Computed values

| Formula | Space group | System | Functional | Remark | Vertical distance of hydrogen above the slab's uppermost atom [Å] | Shortest H(ads)–Mo interatomic distance [Å] |
|---|---|---|---|---|---|---|
| MoP | P-6m2 | free-standing 1.13 nm thick (11-20) film, 7 atomic layers, with 5.6 H atoms/nm² adsorbed in an ordered layer on the top face | r²SCAN | magnetic here, unlike the bulk, perhaps spuriously | 0.75 | 1.96 |